Calculated properties

[HSE06] near-interface V_Ga for Si3N4 on polar-face Al0.25Ga0.75N, 3.9-Å depth in Al0.25Ga0.75N relative to interface 2, (000-1) (N-polar) Al0.25Ga0.75N face adjoining Si3N4, bonded to 4 N atoms (remark: one site in one model; this method missed its lab check): Franck–Condon (vertical) charge transition level, +1 → 0, above the Al0.25Ga0.75N valence band edge = 1.68 eV, E(q = 0, geometry of q = +1) − E(q = 0, relaxed geometry) = 0.56 eV, Franck–Condon (vertical) charge transition level, 0 → +1, above the Al0.25Ga0.75N valence band edge = 0.58 eV, E(q = +1, geometry of q = 0) − E(q = +1, relaxed geometry) = 0.54 eV, mass-weighted displacement ΔQ between charge states +1 and 0 = 2.0 amu^½ Å
[HSE06] N on O's site near the interface of Al2O3 on Al0.25Ga0.75N(0001), 1.7 Å into the amorphous Al2O3 from interface 2, the N face, (000-1), of Al0.25Ga0.75N against Al2O3, at a site bonded to 3 Al (remark: one site in one model; the defect moves or rebonds away from this site; this method missed its lab check; includes rebonding): Franck–Condon (vertical) charge transition level, 0 → -1, above the Al0.25Ga0.75N valence band edge = 2.77 eV, E(q = -1, geometry of q = 0) − E(q = -1, relaxed geometry) = 1.42 eV, Franck–Condon (vertical) charge transition level, -1 → 0, above the Al0.25Ga0.75N valence band edge = 0.62 eV, E(q = 0, geometry of q = -1) − E(q = 0, relaxed geometry) = 0.72 eV, mass-weighted displacement ΔQ between charge states 0 and -1 = 2.5 amu^½ Å